Simulation summary

Crystal & Case & Method & Remark & Result \\
\hline
reaction of adsorbed Si₃H₈ with adsorbed Br to form adsorbed SiH₃SiH₂SiH₂ and adsorbed HBr on the Si-terminated (101̄2) facet of TaSi₂ & - & r2SCAN+rVV10//rev-vdW-DF2 & not checked against measurements & energy of reaction with all species adsorbed separately 0.62 eV \\
bare (111) face of platinum & reaction Ru(tmm)(CO)3 → C7H5O3Ru* + H* (by C-H scission; Ru(tmm)(CO)3 = tricarbonyl(trimethylenemethane)ruthenium), 1.07 nm² surface unit cell & rev-vdW-DF2//r2SCAN+rVV10 & r2SCAN+rVV10 missed its lab check on barriers; its electronic state is in doubt & TS energy relative to separated reactants -2.33 eV \\
gas-phase dissociative ionization e⁻ + InMe2(dmp) → InMe(dmp)⁺ + CH3 + 2 e⁻ & dmp: 3-dimethylaminopropyl & B2GP-PLYP-D3(BJ)//ωB97X-D3(BJ) & not checked against measurements & thermochemical threshold E_th(0 K) 7.60 eV \\
a-In–Ga–Zn–O with cation ratio In:Ga:Zn = 5:1:6 & O atom (bonded to 3 In and 1 Zn; 3.15 Å from the defect) at an O vacancy holding one H (charge +1; as H on metal; the missing O was bonded to 1 In and 3 Zn; nearest metals Zn at 1.8 Å, In at 2.1 Å, Zn at 2.4 Å, Zn at 2.4 Å and In at 3.6 Å) & DFT-r2SCAN & not checked against measurements; a learned potential made the glass; without the cell's charged background, about 0.2 eV higher per unit of positive charge; with the core hole its sign may differ & O 1s BE shift (initial state only) vs. mean O BE of the defect-free film 0.48 eV; O 1s binding energy shift in the initial-state approximation, relative to the same atom without the defect 0.07 eV \\